Calculated properties

Formula & Symmetry & Case & Theory & Remark & Result \\
\hline
Rb2TeBr3Cl3 & Cm, #8 & - & r²SCAN+D3(BJ)-ATM & doubtful: it includes the strain energy of another functional's geometry & enthalpy of formation -1.5 eV per atom \\
RbCdTlCl6 & P312, #149 & lattice fixed to that of CsCdTlCl6 & HSE & - & lowest optical phonon frequency at Γ (imaginary shown as negative) 38.16 cm-1 \\